According to DFT (PBEsol), MgPbSSe (R3m) has a hole mass (harmonic mean over directions) of 0.283 m_e. According to DFT (PBE), Pb2MgS2Se (No. 164) (remark: without LO-TO splitting) has a top optical phonon of 242 cm⁻¹. According to DFT (PBEsol), SmCo2Al3 (No. 191) (biaxial ε_∥ = +0.5%, (0001) plane) has a volume of 15.9 Å³ per atom. At the vdW-DF level, W2Ti2Si3Ge (No. 25) shows a density of states within about 0.2 eV of the Fermi level of 0.446 states/eV per atom. At the SevenNet-l3i5 (machine-learned potential) level, Mg4CuGaO6 (No. 10) (under 2 GPa pressure) shows a volume of 9.8 Å³ per atom. At the DFT (PBEsol) level, La3RuAl2O9 (P4/mmm) shows a density of 7.076 g/cm³, a mean distance to the nearest neighbour of 2.051 Å, a lattice constant a of 3.831 Å, a lattice constant c of 11.44 Å and a mean distance from the Ru site to its 6 nearest neighbours of 1.947 Å. At the DFT (PBEsol) level, BaTi2HfO6 (P4/mmm) shows a density of states within about 0.2 eV of the Fermi level of 0.472 states/eV per atom. According to DFT (PBEsol), PtCu2 (No. 12) (remark: doubtful: it includes the strain energy of another functional's geometry) has an energy of formation of -0.09 eV per atom. According to r2SCAN meta-GGA, LiMgH2 (No. 123) (using the LiZnH2 cell parameters) has a density of states within about 0.2 eV of the Fermi level of 0.184 states/eV per atom and a mean Fermi velocity of 6.977 10⁵ m/s. According to PBE0@PBE, SnC3O8 (No. 12) has a calculated band gap of 3.24 eV. According to PBE+D3(BJ), VSe2 (No. 164) ([11-20]–[1-100] shear strain: +2.25%) (remark: doubtful) has an energy relative to the unstrained cell of 1.666 meV/atom. At the MACE-MPA-0 (machine-learned potential) level, In2Al2P3Sb (No. 6) shows a volume of 25.4 Å³ per atom.